DFT results

We ran r2SCAN on S on the O site (SO) (site 6 of 6) in Pb<sub>2</sub>HfTiO<sub>6</sub> [P-1, no. 2] (substituted fraction x = 1/24) and found that its calculated max. energy gap near E<sub>F</sub> is 2.876 eV and its calculated energy gap between occupied and unoccupied states is 2.876 eV.

We ran HSE06 on CaPb<sub>3</sub>O<sub>2</sub>Po<sub>2</sub> [Imma, no. 74] and found that its ΔE<sub>f</sub> is -0.93 eV per atom.

When Y<sub>2</sub>FeGa<sub>6</sub> [Fm-3m, no. 225] is calculated with r2SCAN, the cell volume per atom is 18.1 Å³/atom.

We ran r2SCAN on a neutral Al monovacancy (VAl) (14-fold site) in YbCu<sub>4</sub>Al<sub>8</sub> [Immm, no. 71] (cell size N<sub>atoms</sub> = 26) and found that its average outward displacement of the defect's nearest neighbors is -0.020 Å and its maximum atomic displacement in the host lattice is 0.077 Å.

We ran HSE06 on CdSiPAs [Cc, no. 9] and found that its a-axis lattice constant is 8.211 Å, its b-axis length is 8.212 Å, its unit-cell parameter c is 6.700 Å, its ρ is 4.535 g/cc, its mean NN distance is 2.361 Å and its cell angle beta (conventional cell) is 127.0 °.

We ran PBEsol on a neutral As vacancy (9-fold site) in HfZrGe2As2 [P4mm] (24-atom cell) and found that its density of states N(E) averaged over approximately E<sub>F</sub> ± 0.4 eV is 0.390 states/eV per atom.

When As on the Se site (AsSe) (site 2 of 4) in TaWSe<sub>2</sub>Te<sub>2</sub> [P3m1, no. 156] (substituted fraction x = 1/12) is calculated with r2SCAN+rVV10+SOC (remark: doubtful: it includes the strain energy of another functional's geometry), the ΔE<sub>sub</sub> is 1.70 eV.

We ran PBEsol on Li substituting for V in ZnV2O4 [I41/amd] (1 in 8) and found that its unit-cell parameter c is 8.260 Å, its average bond length at the dopant site (6 nearest neighbors) is 2.072 Å and its relative variation of the volume per atom is -2.605 %.

When Cu<sub>6</sub>InGa [P-6m2, no. 187] is calculated with r2SCAN+SOC, the density of states N(E) averaged over approximately E<sub>F</sub> ± 0.4 eV is 0.288 states/eV per atom.

When Pb on the In site (PbIn) in BaInSnH [P3m1, no. 156] (substituted fraction x = 1/9) is calculated with WC, the calculated energy gap between occupied and unoccupied states is 0.000 eV.

We ran HSE06 on the (100) surface of Li2ZrO3 [Cmmm] (6.3 Å film) and found that its surface energy per unit area is 1.10 J m-2.

We ran LDA on Br on the B site (BrB) (site 4 of 4) in beta-B<sub>3</sub>Si (substituted fraction x = 1/48) (remark: doubtful: it includes the strain energy of another functional's geometry) and found that its ΔE<sub>sub</sub> is 6.32 eV.

We ran r2SCAN on La4Rh [I41/amd] and found that its density of states N(E) averaged over approximately E<sub>F</sub> ± 0.4 eV is 1.162 states/eV per atom.

We ran r2SCAN on BaCoGe [P4/nmm, no. 129] and found that its calculated band gap is 0.00 eV.

When the (100) surface of LuHOSe [P21/m] (15.2 Å film) is calculated with MACE-MPA-0 (machine-learned potential), the surface energy per unit area is 0.49 J m-2.

When W on the Ti site (WTi) (site 3 of 3) in HfNbTi<sub>3</sub>C<sub>5</sub> [R3m, no. 160] (substituted fraction x = 1/12) is calculated with HSE06, the ΔE<sub>sub</sub> is 1.89 eV.

When Hf3PtCu2Zn3 [P-62m] is calculated with r2SCAN, the a-axis lattice constant is 6.842 Å and the unit-cell parameter c is 3.595 Å.

We ran LDA on RhNiAl<sub>2</sub> [P4/mmm, no. 123] and found that its density of states N(E) averaged over approximately E<sub>F</sub> ± 0.4 eV is 0.461 states/eV per atom.

We ran r2SCAN on MgTbNi [Cmcm, no. 63] and found that its cell volume per atom is 20.9 Å³/atom.

We ran HSE06 on a neutral Ga monovacancy (VGa) (5-fold site) in Y<sub>2</sub>Ni<sub>4</sub>Ga<sub>3</sub>Si [P-4m2, no. 115] (cell size N<sub>atoms</sub> = 30) and found that its density of states N(E) averaged over approximately E<sub>F</sub> ± 0.4 eV is 0.470 states/eV per atom.

We ran MACE-MPA-0 (machine-learned potential) on VZrCN [R-3m, no. 166] (remark: without LO-TO splitting) and found that its highest-frequency Γ mode without LO–TO splitting is 589 1/cm.

When Cr substituting for Si (site 3 of 4) in SnSi2N4 [Pm] (1 in 8) is calculated with r2SCAN, the a-axis lattice constant is 7.894 Å, the b-axis length is 3.099 Å, the unit-cell parameter c is 8.049 Å, the average bond length at the dopant site (4 nearest neighbors) is 1.828 Å and the relative variation of the volume per atom is 1.717 %.

When TiNiCo6 [Fm-3m] is calculated with PBEsol, the Poisson's ratio (Voigt–Reuss–Hill average) is 0.315, the longitudinal sound velocity v<sub>l</sub> (polycrystalline) is 6.246 km s⁻¹, the aggregate shear-wave velocity V<sub>S</sub> is 3.245 km s⁻¹ and the elastic Debye temperature θ<sub>D</sub> is 488.9 K.

When a (001) film of Fe5Co6Al (about 12 Å thick ({110} on the underlying cubic axes), with Ni for the outermost Co) is calculated with PBEsol, the density of states N(E) averaged over approximately E<sub>F</sub> ± 0.2 eV is 0.787 states/eV per atom, the spin polarization around the Fermi energy is -57.33 % and the maximum spin magnetic moment on a single atom is 3.019 μ_B.

We ran r2SCAN+D3(BJ) on Ir substituting for W in 2H-WSe2 [P63/mmc] (1 in 8) and found that its a-axis lattice constant is 3.301 Å, its unit-cell parameter c is 13.05 Å, its average bond length at the dopant site (6 nearest neighbors) is 2.565 Å and its relative variation of the volume per atom is 0.543 %.

When Cl on the O site (ClO) in tetragonal spinel GeCu<sub>2</sub>O<sub>4</sub> (substituted fraction x = 1/16) is calculated with r2SCAN+rVV10, the calculated max. energy gap near E<sub>F</sub> is 0.669 eV and the calculated energy gap between occupied and unoccupied states is 0.000 eV.

We ran PBEsol on a neutral Zn monovacancy (VZn) (site 1 of 3) in Zr<sub>4</sub>NbZn<sub>5</sub> [P4/mmm, no. 123] (40-atom host supercell, chemical potentials taken from the elemental phases) and found that its formation energy E<sub>f</sub> is 1.80 eV.

We ran r2SCAN on a neutral Ge monovacancy (VGe) (site 3 of 4) in Sn<sub>3</sub>Ge<sub>4</sub>Si<sub>5</sub> [Cm, no. 8] (24-atom host supercell, chemical potentials taken from the elemental phases) and found that its formation energy E<sub>f</sub> is 1.83 eV.

When Y<sub>2</sub>Ta<sub>2</sub>C<sub>3</sub> [C2/m, no. 12] is calculated with SevenNet-0 (machine-learned potential) (remark: without LO-TO splitting), the highest-frequency Γ mode without LO–TO splitting is 602 1/cm.

We ran r2SCAN on Mn substituting for Ge in WGe2 [I4/mmm] (1 in 18) and found that its density of states N(E) averaged over approximately E<sub>F</sub> ± 0.4 eV is 0.260 states/eV per atom, its spin polarization around the Fermi energy is 20.29 %, its total spin magnetic moment of the cell is 3.615 μ_B and its maximum spin magnetic moment on a single atom is 3.717 μ_B.

We ran HSE06+D3(BJ) on Bi<sub>3</sub>Sb<sub>9</sub>Se<sub>10</sub>Cl<sub>2</sub>Te<sub>6</sub> [P1, no. 1] (near pair) (remark: doubtful: it includes the strain energy of another functional's geometry) and found that its pair interaction energy E<sub>int</sub> (negative values indicate attraction) is -0.190 eV.

We ran optPBE-vdW on Rh<sub>4</sub>Al [I4/m, no. 87] and found that its density of states N(E) averaged over approximately E<sub>F</sub> ± 0.4 eV is 0.979 states/eV per atom.